Computed values

HSE06+D3 predicts that Pb2ZrO6 [P-31m] has a computed minimum vertical gap between the valence and conduction bands of 2.55 eV, a calculated density of 7.89 g/cm^3 and an energy relative to competing phases of 310 meV/atom.
r2SCANh gives LaCoO3 [R-3c] a computed minimum vertical gap between the valence and conduction bands of 1.91 eV and a calculated density of 7.48 g/cm^3. In the lab, it shows a band gap of 0.5 eV (perovskite, low-spin state, t2g to eg gap) and a density of 7280 kg/m³ (298 K, theoretical density from lattice constants).
HSE predicts that BeCuInS3 [P61] has a computed minimum vertical gap between the valence and conduction bands of 2.26 eV.
r2SCAN+U+rVV10 predicts that Cl3CrTl [C2/c] has a computed minimum vertical gap between the valence and conduction bands of 0.40 eV.